Computed values

formula & space group & case & theory & migration barrier for vacancy-mediated Ca diffusion [eV] \\
\hline
CaCo2O4 & P21/m & ion: Ca, by: vacancy, directions: 1 & r2SCAN (on a learned potential's structures, which DFT didn't relax again where its forces were small, with any size correction from that potential's own relaxations) & 0.41 \\
CaAl$_{2}$O$_{4}$ & P2$_{1}$/m & ion: Ca, by: vacancy, directions: 1 & r2SCAN (on a learned potential's structures, which DFT didn't relax again where its forces were small, with any size correction from that potential's own relaxations) & 0.35 \\